DFT results

Mg2Ge2SbAs2P (space group C2) / HSE06 / volume per atom: 25.4 Å3/atom